Calculated properties

Calculations on a free-standing (100) film of 6 cation layers cut from polar orthorhombic (Pca21) HfO2 (polar axis c, with 1 HF taken up on each face per 25 Å² cell) with r2SCAN on r2SCAN+rVV10 geometries (remark: not checked against measurements) yield a specific surface energy (mean of both faces, relative to the crystal and free HF at 0 K) of 0.12 J/m^2, a formation energy relative to monoclinic P21/c bulk and gas-phase HF at 0 K of 94.3 meV per cation, a bulk energy of the parent phase with respect to monoclinic P21/c bulk of 61.7 meV per cation and an integral adsorption energy per HF, starting from the uncovered film (negative for exothermic uptake) of -2.488 eV.
With HSE06 on r2SCAN+rVV10 geometries, we obtain for a Pca2_1 ZrO₂ (100) slab in vacuum (6 cation layers) (top and bottom surfaces each losing 1 O per 26 Å² cell and gaining 2 Cl per O lost, polar direction c) (remark: not checked against measurements) a specific surface energy (mean of both faces, relative to the crystal and free HCl and H2O at 0 K) of 0.94 J/m^2, an energy with respect to the bulk monoclinic (P21/c) phase and isolated HCl and H₂O molecules at 0 K of 313.1 meV per cation, a bulk energy of the parent phase with respect to monoclinic P21/c bulk of 62.7 meV per cation, a ΔE_rxn per O exchanged for 2 Cl (clean-slab reference, HCl consumed, H₂O formed, negative if favored) of -0.704 eV, a magnitude of the vacuum potential step across the slab of 0.00 eV and an ionization energy shift with respect to the bare film (referenced to the bulk band edge, average of both faces) of 0.73 eV.
Calculations on a free-standing (001) film of 4 cation layers cut from tetragonal (P42/nmc) Hf0.5Zr0.5O2 (indexed on a 3.6 × 3.6 × 5.2 Å cell, Hf and Zr in alternate planes, bare) with r2SCAN+rVV10 (remark: not checked against measurements; it may have no barrier to the lower form; only metastable) yield a specific surface energy (mean of both faces) of 1.68 J/m^2, an energy measured from that of the bulk P21/c monoclinic structure of 767.4 meV per cation, an excess energy over the most stable geometry identified for the same slab of 22 meV per cation and a magnitude of the vacuum potential step across the slab of 0.00 eV.